First-principles data

interstitial H in amorphous In-Nb oxide (In:Nb = 5:1), charge +1, as a hydroxyl whose O is bonded to In at 2.19 Å, In at 2.22 Å, In at 2.29 Å, with the next O 1.57 Å from H by r2SCAN (remark: a learned potential made the glass; this method's wavenumbers just missed their lab check) => harmonic O-H stretching frequency 2932 1/cm, oxygen–hydrogen bond length 1.004 angstrom, net Bader charge of H 0.63 e
H interstitial in amorphous In-W-Zn-O (In:W:Zn = 3:1:2), q = -1, H attached to an O that binds Zn at 1.97 Å, Zn at 2.07 Å and In at 2.28 Å, with the second-nearest O 1.79 Å from H by r2SCAN (remark: a learned potential made the glass; this method's wavenumbers just missed their lab check) => harmonic O-H stretching frequency 3336 1/cm, oxygen–hydrogen bond length 0.985 angstrom, net Bader charge of H 0.60 e